GaB2P3(100) surface (Imm2, orthorhombic), 5.1 Å thin film by PBEsol => electron work function 5.6 eV